Ga₅As₃Te₃ (Pc, #7)
functional: HSE06
theoretical band gap: 0.59 eV

Ca₃SnTe₄ (P4/mmm, #123)
functional: HSE06
theoretical band gap: 1.00 eV

TbBiCl₆ (C2, #5)
functional: HSE06
remark: 4f levels left out
theoretical band gap: 5.08 eV

TaV₁₅P₆₄ (C2, #5)
functional: HSE06
theoretical band gap: 0.58 eV

La₃Pd₄Ga₄ (Immm, #71)
functional: r2SCAN
theoretical band gap: 0.00 eV

Sc₆Sn₂O (Fm3̄m, #225)
functional: r2SCAN+rVV10
theoretical band gap: 0.00 eV

PbFCl-type SrClF
functional: r2SCAN
theoretical band gap: 6.51 eV

Ta3Ru3Pt2 (Pmmm)
functional: r2SCAN
theoretical band gap: 0.00 eV

Mg₂ZnTe₃ (Cc, #9)
functional: HSE06
theoretical band gap: 2.84 eV

KNi₃Ge₂ (P6₃/mmc, #194)
functional: r2SCAN
theoretical band gap: 0.00 eV

Ti₁₂Ga₈ON₃ (R32, #155), spin-restricted
functional: r2SCAN
theoretical band gap: 0.00 eV

NbMn₂Ni₉ (P4/mmm, #123)
functional: r2SCAN
theoretical band gap: 0.00 eV